LAK on r2SCAN geometries gives an O atom (bonded to 1 In, 1 Ga and 1 Zn; 2.74 Å from the defect) at interstitial H (charge -1; as H on metal; nearest metals In at 1.8 Å, Zn at 2.0 Å, In at 2.2 Å, In at 2.7 Å and Zn at 2.8 Å) in InGaZnO4 in the amorphous phase (remark: such values missed their lab check; a learned potential made the glass; usually not the lowest form at this charge) a quadrupole coupling C_Q of ¹⁷O of 4.47 MHz.